First-principles data

clean GaAs(001)-(2×4)β2, reaction Ga(C2H5)3(g) → Ga(C2H5)2* + C2H5* (dissociative adsorption) at the two atoms of one dimer (bare As and bare As), the dimer is a top one, 2.55 nm² cell / r2SCAN+rVV10 (remark: this method missed its lab check on barriers) / activation energy from the adsorbed state: 1.17 eV / E_TS relative to separated reactants: 0.24 eV / reverse barrier: 1.93 eV / maximum uphill energy along the reaction pathway, from any state to any later one: 1.17 eV
amorphous Ta2O5, reaction Ta-O + NH3 → Ta-NH2 + H-O of one molecule with one Ta-O bond, at one 2.02 Å bond picked as typical, with the attacked Ta bonded to 6 O, and the leaving O to 2 Ta at an angle of 167° to the bond, with the molecule beside it, before it reacts / r2SCAN+rVV10 (remark: a learned potential made the glass; other bonds change too) / Bader charge on Ta at the site of attack: 2.99 e / net atomic charge of the leaving O from Bader analysis: -1.15 e / Bader charge on the N atom of the molecule: -1.24 e / net Bader charge on the transferring H: 0.45 e
scission of surface-bound Ru(C2H5)(CO)2 into surface-bound Ru(C2H5)(CO) and CO on Ru(0001) / optB88-vdW//rev-vdW-DF2 (remark: the same calculation in rev-vdW-DF2 missed its lab check) / activation energy (E_a) relative to the adsorbed reactant state: 0.22 eV
heavily Sc-doped In2O3 (Ia-3) with 3.12% substitution on the In sublattice (9.5×10²⁰ cm⁻³), periodic array of neutral dopants, site beside 6 O, at the undoped r2SCAN lattice, site symmetry 2, no spin-orbit coupling / TASK on r2SCAN geometries (remark: not checked against measurements; another form is close in energy, and other methods may prefer it) / electron–dopant scattering potential (rms matrix element × cell volume) for states 0.62 Å⁻¹ apart and 1.21 eV from the band edge: 60 eV Å³
unbroken, regular In-O bond in the vicinity of the a-SiO2-on-a-InGaZnO4 interface (model no. 2), 0.4 Å into the amorphous SiO2 from interface 1, total charge 0, reaction: In-O + HF → In-F + H-O / RPBE (remark: one path at one site in one model; the bonds that change differ from those named; the end is hardly a minimum; no saddle lies above both ends; not checked against measurements) / reverse barrier: 0.00 eV
amorphous In-Ga-Zn oxide (In:Ga:Zn = 1:3:6), O atom (neighbours Ga at 1.82 Å (which has 4 O), Zn at 1.90 Å (4 O), Ga at 2.06 Å (5 O)), defect-free, quenched sample 3, 1 eV broadening, energy scale calibrated to ZnO's measured peak / r2SCAN with half a core hole (remark: such values missed their lab check; a learned potential made the glass) / O K-edge absorption onset at a cross section of 0.25 Mb: 531.93 eV / spectral centroid E_c of the oxygen K-edge absorption in the range 528 to 548 eV: 539.14 eV / O K-edge XANES peak energy (peak 1 of 3): 534.5 eV / energy position of oxygen K-edge XANES peak 2 of 3: 537.3 eV / photon energy at the 3rd of 3 O K-edge absorption maxima: 541.5 eV
symmetrical tilt grain boundary (22-43)[1-100] in hcp hafnium / r2SCAN meta-GGA / smallest Hf-Hf interatomic spacing: 2.84 Å
amorphous mixed oxide of indium, gallium and zinc in the atomic proportions 4:2:3, O atom (neighbours Ga at 1.87 Å (which has 4 O), In at 2.13 Å (4 O), In at 2.16 Å (5 O); 2.76 Å from the defect) at an O vacancy (charge 0; the missing O was bonded to 1 In, 1 Ga and 2 Zn; nearest metals Ga at 1.7 Å, Zn at 1.9 Å, Zn at 2.0 Å, In at 2.9 Å and Ga at 3.2 Å), 1 eV broadening, energy scale calibrated to ZnO's measured peak / LAK with a full core hole on r2SCAN geometries (remark: such values missed their lab check; a learned potential made the glass) / O K-edge absorption onset at a cross section of 0.25 Mb: 531.17 eV / spectral centroid E_c of the oxygen K-edge absorption in the range 528 to 548 eV: 538.56 eV / O K-edge XANES peak energy (peak 1 of 3): 533.4 eV / energy position of oxygen K-edge XANES peak 2 of 3: 536.6 eV / photon energy at the 3rd of 3 O K-edge absorption maxima: 539.4 eV
Al(N(CH3)2)(acac) adsorbed on Al/Rh-terminated RhAl(110), acac: acetylacetonate / rev-vdW-DF2 (remark: this method missed its lab check) / ΔE_f (vs. Al(s), CH4(g), H2O(g), NH3(g), H2(g)): 2.78 eV
gas-phase reaction SiH3(iPr) → SiH2 + C3H8 / transition-state theory on CCSD(T)//PBE0-D3(BJ) (remark: not checked against measurements) / common logarithm of the unimolecular rate coefficient in the high-pressure limit (s⁻¹), 200 °C: -17.4 / common logarithm of the unimolecular rate coefficient in the high-pressure limit (s⁻¹), 300 °C: -12.0 / common logarithm of the unimolecular rate coefficient in the high-pressure limit (s⁻¹), 400 °C: -8.2
hydrogen transfer from adsorbed MoH2 to the Si-terminated (10-11) surface of hexagonal MoSi2 to form adsorbed MoH / r2SCAN+rVV10//rev-vdW-DF2 (remark: the same calculation in rev-vdW-DF2 missed its lab check; the surface itself rearranges; an adsorbed atom has sunk below the surface; the barrier may be far too high, as the path may not begin at the reactant's lowest pose) / activation energy (E_a) relative to the adsorbed reactant state: 0.49 eV
amorphous mixed oxide of indium, gallium and zinc in the atomic proportions 1:2:1, Ga atom (bonded to 4 O; 3.86 Å from the defect) at interstitial H (charge -1; as H on metal; nearest metals Zn at 1.8 Å, In at 1.9 Å, Zn at 2.8 Å, Ga at 3.0 Å and Zn at 3.2 Å) / r2SCAN meta-GGA (remark: not checked against measurements; a learned potential made the glass; usually not the lowest form at this charge; includes a lasting rearrangement of the glass; without the cell's charged background, about 0.2 eV higher per unit of positive charge; with the core hole its sign may differ) / initial-state chemical shift of the Ga 1s binding energy from its mean in the defect-free film: -0.23 eV / Ga 1s BE shift (initial state only, same atom, defective minus pristine): -0.04 eV
hydroxylated α-Al2O3(0001) surface with 15.3 bridging OH groups per nm², Br atom (bonded to Ti; accepting an H bond from O; one of 4 alike) of intact adsorbed TiBr4, coverage 0.73 per nm² / r2SCAN ΔSCF on r2SCAN+rVV10 geometries (remark: not checked against measurements) / Br 3d5/2 BE shift (reference: Br attached to Ti in TiBr4 vapor): -3.70 eV / initial-state component of the Br 3d5/2 binding energy shift with respect to Br bound to Ti in gaseous TiBr4: -2.71 eV / final-state relaxation contribution to the Br 3d5/2 chemical shift from bromine bonded to titanium in the free TiBr4 molecule: -0.99 eV
gas-phase dissociative ionization e⁻ + Al(OiPr) → Al⁺ + OiPr + 2 e⁻ / r2SCAN-D4//ωB97X-D3(BJ) (remark: not checked against measurements) / reaction threshold energy from thermochemistry at 0 K: 11.04 eV
gas-phase dissociative ionization e⁻ + ZrCpF → ZrF⁺ + Cp + 2 e⁻ / CCSD(T)//ωB97X-D3(BJ) (remark: not checked against measurements) / reaction threshold energy from thermochemistry at 0 K: 11.50 eV
β-ZrF4(100) slab, reaction ZrI* + F* + HI(g) → ZrI2* + HF(g) at a top Zr atom (originally bonded to 6 F), 1.54 nm² cell / ωB97M-V//r2SCAN+rVV10 (remark: not checked against measurements) / ligand-uptake reaction energy: 0.37 eV